{"compound": "(101) CGa₂V₆ surface", "space_group": "#139", "system": "17.6 Å thick film", "method": "SG4", "remark": "doubtful: it includes the strain energy of another functional's geometry", "surface energy per unit area [J/m2]": 2.6}
{"compound": "AgCCa₂Ni", "space_group": "#123", "method": "PET-OMat-S (machine-learned potential)", "C44 [GPa]": 21.19, "Poisson's ratio (Voigt–Reuss–Hill average)": 0.271}